Simulation summary

tetragonal Nb$_{4}$BaO$_{6}$ [P4/mmm] by r2SCAN+rVV10 → hyperbolic window width ΔE 0.00 eV, CIELAB chroma 14, CIELAB lightness 71, color coordinate a* -3, b* color value (+ yellow, − blue) 13, lowest principal plasma energy 2.98 eV
NiAs-type ScTe by r2SCAN+rVV10 → hyperbolic window width ΔE 0.00 eV, CIELAB chroma 7, CIELAB lightness 55, color coordinate a* 7, b* color value (+ yellow, − blue) -3, lowest principal plasma energy 2.76 eV
half-Heusler SnPtSc by r²SCAN → hyperbolic window width ΔE 0.00 eV, CIELAB chroma 12, CIELAB lightness 70, color coordinate a* -10, b* color value (+ yellow, − blue) -6, lowest principal plasma energy 4.30 eV
ZrSn2 [Fddd] by r2SCAN+rVV10 → hyperbolic window width ΔE 0.00 eV, CIELAB chroma 2, CIELAB lightness 78, color coordinate a* 0.00, b* color value (+ yellow, − blue) -2, lowest principal plasma energy 4.55 eV
C40 TaSi$_{2}$ [P6$_{2}$22] by r2SCAN+rVV10 → hyperbolic window width ΔE 0.00 eV, CIELAB chroma 4, CIELAB lightness 76, color coordinate a* -2, b* color value (+ yellow, − blue) -4, lowest principal plasma energy 3.34 eV
tetragonal BiIn [P4/nmm] by r2SCAN+rVV10 → hyperbolic window width ΔE 0.00 eV, CIELAB chroma 10, CIELAB lightness 88, color coordinate a* -1, b* color value (+ yellow, − blue) 10, lowest principal plasma energy 2.92 eV
Lu2NiSn6 [Cmmm] by r2SCAN+rVV10 → hyperbolic window width ΔE 0.00 eV, CIELAB chroma 4, CIELAB lightness 81, color coordinate a* 1, b* color value (+ yellow, − blue) 3, lowest principal plasma energy 3.04 eV
orthorhombic PtCuAsS$_{2}$ [Cmc2$_{1}$] by r2SCAN+rVV10 → hyperbolic window width ΔE 0.00 eV, CIELAB chroma 1, CIELAB lightness 71, color coordinate a* 1, b* color value (+ yellow, − blue) 0.00, solar absorption efficiency of a flat surface 56 %
orthorhombic TlAuNa$_{4}$ [Fmmm] by r²SCAN → hyperbolic window width ΔE 0.00 eV, CIELAB chroma 4, CIELAB lightness 89, color coordinate a* -2, b* color value (+ yellow, − blue) 4, lowest principal plasma energy 3.01 eV
orthorhombic SnGa$_{3}$Mg$_{5}$ [Amm2] by r²SCAN → hyperbolic window width ΔE 0.00 eV, CIELAB chroma 3, CIELAB lightness 87, color coordinate a* 1, b* color value (+ yellow, − blue) -2, lowest principal plasma energy 4.08 eV
HfNbP [Pnma] by r²SCAN → hyperbolic window width ΔE 0.00 eV, CIELAB chroma 2, CIELAB lightness 78, color coordinate a* -1, b* color value (+ yellow, − blue) 2, lowest principal plasma energy 3.03 eV
tetragonal Hf$_{2}$Si [I4/mcm] by r²SCAN → hyperbolic window width ΔE 0.00 eV, CIELAB chroma 3, CIELAB lightness 75, color coordinate a* 0.00, b* color value (+ yellow, − blue) 3, lowest principal plasma energy 2.79 eV
orthorhombic ZrScP [Pnma] by r²SCAN → hyperbolic window width ΔE 0.00 eV, CIELAB chroma 6, CIELAB lightness 76, color coordinate a* 2, b* color value (+ yellow, − blue) 5, lowest principal plasma energy 2.01 eV
BaPd2Sb2 [I4/mmm] by r²SCAN → hyperbolic window width ΔE 0.00 eV, CIELAB chroma 9, CIELAB lightness 76, color coordinate a* -5, b* color value (+ yellow, − blue) 8, lowest principal plasma energy 4.48 eV
monoclinic HfTe$_{3}$ [C2/m] by r²SCAN → hyperbolic window width ΔE 0.79 eV, CIELAB chroma 4, CIELAB lightness 73, color coordinate a* -3, b* color value (+ yellow, − blue) 1, lowest principal plasma energy 0.33 eV
tetragonal Sr$_{2}$Sb [I4/mmm] by r²SCAN → hyperbolic window width ΔE 0.15 eV, CIELAB chroma 13, CIELAB lightness 62, color coordinate a* -1, b* color value (+ yellow, − blue) -13, solar absorption efficiency of a flat surface 70 %